First-principles data

CaAl₂GaSi (I4mm, No. 107) | DFT-HSE06 | ΔE_f -0.3 eV atom⁻¹
Pb3O4 (Pbam), +4.5% uniaxial strain along [010] | AK13 | theoretical E_g (direct) 2.056 eV
sphalerite zinc selenide, at 1 gigapascals | optB88-vdW | theoretical E_g (direct) 1.118 eV; vs lab value: ZnSe (F-43m) at ambient pressure: band gap 2.58 eV (298 K)
Al₂B₃N₅ (R3m, No. 160), at 5 gigapascals | DFT-HSE06 | theoretical band gap 4.0 eV